Within r2SCAN meta-GGA, the (21-30) surface of CaCu5-type LaNi5 (P6/mmm) is found to have a WF of 3.49 eV. When LaNi5 (phase not stated) is measured, the work function is 3.47 eV (1200 to 1450 K, thermionic, at maximum emission current, thermionic emission). The (111) facet of La12Ni6Zn (#204) (spin-paired calculation) was studied in r2SCAN meta-GGA, where its WF equals 2.88 eV. The (111) facet of Ta4NbRe3 (#47) was studied in r2SCAN meta-GGA, where its WF equals 4.38 eV. The (201) facet of CaPtGe (#198) was studied in r2SCAN meta-GGA, where its WF equals 3.85 eV. Within r2SCAN meta-GGA, the (100) facet of Ni2MnGa (#139) is found to have a WF of 4.55 eV. Within r2SCAN meta-GGA, the (201) surface of Zr2Mo2C3 (C2/m) is found to have a WF of 3.78 eV. The (312) facet of Zr2Ga (#140) was studied in r2SCAN meta-GGA, where its WF equals 3.84 eV. Within r2SCAN meta-GGA, the (010) facet of RbInTe (#63) is found to have a WF of 1.91 eV. The (012) facet of NiIn5 (#51) (spin-paired calculation) was studied in r2SCAN meta-GGA, where its WF equals 4.06 eV. The (112) facet of PbTe2 (#140) was studied in r²SCAN+rVV10, where its WF equals 4.33 eV. Within r2SCAN meta-GGA, the (210) facet of half-Heusler TiFeSb is found to have a WF of 3.90 eV. The (210) facet of Zr4NbTe4 (#87) was studied in r²SCAN+rVV10, where its WF equals 3.50 eV. The (0001) facet of YPt2B (#180) was studied in r2SCAN meta-GGA, where its WF equals 4.19 eV. Within r2SCAN meta-GGA, the (100) facet of La3SnSi (#65) is found to have a WF of 2.58 eV. The (221) facet of TiBe (#221) was studied in DFT (PBEsol), where its WF equals 4.05 eV. The (110) facet of HfVW (#74) was studied in r2SCAN meta-GGA, where its WF equals 3.68 eV. Within r2SCAN meta-GGA, the (10-1) facet of Fe7Al12 (#2) is found to have a WF of 4.10 eV. The (110) surface of BaCu4S4 (I4/m) was studied in r2SCAN meta-GGA, where its WF equals 3.27 eV. Within r2SCAN meta-GGA, the (01-11) facet of Mg2Rh3Bi (#164) is found to have a WF of 4.06 eV. The (101) surface of Sc4Pt7Si2 (Pbam) was studied in r2SCAN meta-GGA, where its WF equals 4.07 eV. Within r²SCAN+rVV10, the (310) facet of BaIr2In3 (#63) is found to have a WF of 3.69 eV. Within r2SCAN meta-GGA, the (311) facet of Heusler Co2MnSb is found to have a WF of 4.17 eV. The (001) facet of FeCoSi (#62) was studied in r2SCAN meta-GGA, where its WF equals 4.82 eV. The (110) facet of CoSeS (#198) was studied in r2SCAN meta-GGA, where its WF equals 5.40 eV.